Simulation summary

BiSbS3, two-dimensional crystal, biaxially strained in plane by +0.8% / optB88-vdW / average in-plane stress (tensile positive): 0.767 N/m
monoclinic Au3CuSn4 (No. 10) / LDA / DOS near E_F (about ±0.2 eV): 0.332 states/eV per atom
tetragonal Sr2TiRuO6 (No. 123), biaxially strained by -2.25% in the (001) plane / RPBE / DOS near E_F (about ±0.2 eV): 0.317 states/eV per atom
trigonal InBN2 (No. 156) / r2SCAN / effective mass of electrons: 0.20 m_0